Computed values

Task: estimate the DFT (r2SCAN) result for Zn2OSe [No. 122].
Answer: crystallographic density D_x 5.71 g cm⁻³, E_hull (compound itself excluded from the hull) 102 meV per atom and cohesive energy E_c 3.22 eV atom⁻¹

When Hf3AlN (phase not stated) is measured, the density is 11.2 g/cm³ (ceramic).
Q: What does r2SCAN+rVV10 give for Hf3AlN [No. 63]?
A: The crystallographic density D_x is 11.61 g cm⁻³, the E_hull (compound itself excluded from the hull) is -34 meV per atom, the cohesive energy E_c is 6.80 eV atom⁻¹ and the Fermi-level density of states is 0.46 per eV per atom.

Q: What does DFT (r2SCAN) give for Hf3Nb2Ga3 [No. 193]?
A: The bulk modulus is 147 GPa.

Task: estimate the r2SCAN+rVV10 result for MoO(PO4) [No. 85].
Answer: maximum on-site magnetic moment 0.40 Bohr magnetons, magnetisation μ_0M 0.00 T and energy gain of the FM state over the most stable alternative spin configuration -1 meV per magnetic atom